crystal  symmetry  system  method  remark  energy relative to the Cm order with 46% unlike pairs [meV/atom]
Mg2CuInSe4  P1  Cm order with 54% unlike pairs  r2SCAN  -  18.14
triclinic Hg2Zn3Se2STe2  P1  P1 ordering, 59% unlike pairs  r2SCAN  doubtful: it includes the strain energy of another functional's geometry  1.483
triclinic Pt2S2SeTe  P1  P1 ordering, 50% unlike pairs  r2SCAN+rVV10  doubtful: it includes the strain energy of another functional's geometry  -1.578